crystal, space group, case, functional, remark, result
Ga3PAsSb, "P-4m2, #115", -, r²SCAN+D3(BJ)-ATM, -, theoretical widest gap near the Fermi level 0.709 eV; theoretical gap between filled and empty levels 0.709 eV
InGaAl8As8Sb2, "Pm, #6", -, HSE06, -, volume 24.6 Å³ per atom
MgZn3C4N8, "C2, #5", -, HSE06, -, density 2.900 g/cm³; mean distance to the nearest neighbour 1.418 Å; lattice constant a 10.45 Å; lattice constant b 9.001 Å; lattice constant c 5.411 Å; β of the conventional cell 121.2 °
Hf6CN5, "Cmmm, #65", "(010) surface plane, slab thickness = 20.4 Å", HSE06, -, theoretical band gap 0.00 eV
Ba2Cu2SSe2, C2/m, -, r²SCAN, -, lattice constant a 12.31 Å; lattice constant b 4.184 Å; lattice constant c 7.777 Å
CsFe2SbP, Cmcm, -, PBEsol, doubtful: the cell and its end members may not have kept one structure, energy of mixing from CsFe2P2 and CsFe2Sb2 in the I4/mmm structure 62.50 meV/atom
Ga3Al3SbP2As3, "Cm, #8", -, PBEsol, -, hole mass (harmonic mean over directions) 0.205 m_e; shear modulus (Hill average) 41.48 GPa; Young's modulus (Hill average) 104.4 GPa; highest zone-centre vibration of the computed cell 397.2 cm⁻¹; energy of mixing from GaAlPAs and GaAlSbAs in the R3m structure 0.502 meV/atom; Poisson's ratio (Hill average) 0.258
ZrAg5, "C2/m, #12", -, PBEsol, -, elastic Debye temperature 252.6 K
Cs5HBr4, "I4/mmm, #139", "(100) surface plane, slab thickness = 10.1 Å", r²SCAN, -, electron affinity 0.91 eV
Sr2ZnNSb, P21/m, "Al substituting for Zn, 1 in 8", BLYP, doubtful: it includes the strain energy of another functional's geometry, substitution energy -0.01 eV
Na2MgIrO4, "P2/m, #10", "F atom occupying an O lattice site (FO) (6-fold site), substitution level 1/16", HSE06, -, density of states within about 0.4 eV of the Fermi level 0.006 states/eV per atom; net spin moment of the cell 3 μB; largest spin moment on one atom 0.607 μB
ZrSn3Se8, P2/m, -, LDA, doubtful: it includes the strain energy of another functional's geometry, formation energy -0.52 eV per atom
3R-silver indium oxide, -, "Ru atom occupying an Ag lattice site (RuAg), substitution level 1/7", mTASK, -, net spin moment of the cell 3.074 μB; largest spin moment on one atom 2.484 μB
Ni5AsTe2, "I4/mmm, #139", "atomically thin sheet, 3 layers thick", rev-vdW-DF2, -, work function 4.33 eV
LuNi, -, "thin film exposing the (010) face, ≈8-Å-thick layer", r²SCAN, -, density of states within about 0.2 eV of the Fermi level 0.683 states/eV per atom
Mo2V2S5Se3, "Pm, #6", "neutral Se on the Mo site (Se_Mo) (next to 6 S), supercell of 24 atoms", r²SCAN+rVV10, -, density of states within about 0.4 eV of the Fermi level 0.443 states/eV per atom